Within HSE06 + SOC, electrons in HBO2 (P21/c) is found to have a Seebeck coefficient at 900 K (doping 1e+18 per cm³) of -593 μV/K, a Seebeck coefficient at 900 K (doping 1e+19 per cm³) of -396 μV/K, a Seebeck coefficient at 900 K (doping 1e+20 per cm³) of -216 μV/K and a Seebeck coefficient at 900 K (doping 1e+21 per cm³) of -100 μV/K.